Calculated properties

HSE06 on r²SCAN geometries gives a Ga atom (bonded to 4 O at 1.83 to 1.87 Å) in InGaZnO4 (amorphous, low density, 5.24 g/cm³) (quenched structure 7, no defects) (remark: such values missed their lab check; a learned potential made the glass) a C_Q(⁷¹Ga) of 8.5 MHz.